Calculated properties

Q: What does r2SCAN ΔSCF on r2SCAN+rVV10 geometries give for a surface Pd atom (bonded to 9 Pd, and to 2 C of the adsorbate; 0.1 Å above the adsorbate-free surface's top heavy atom) beside intact adsorbed acetylacetone (enol) on bare Pd(111) (coverage 0.95 per nm²) (remark: its lab check passed, but had no case like this)?
A: The EB(Pd 3d5/2) (EF = 0, calibrated to one experimental line) is 335.78 eV, the Pd 3d5/2 relative binding energy (substrate line set to zero) is 0.69 eV, the initial-state contribution to the Pd 3d5/2 core-level shift relative to the substrate peak is 0.35 eV and the Pd 3d5/2 XPS shift due to final-state effects, measured from the substrate's own peak is 0.34 eV.